Compound; Symmetry; Case; Functional; Work function Φ [eV]
intermetallic ZrNi2Al5(100); I4/mmm, #139; 8.0 Å thin film; SG4; 4.4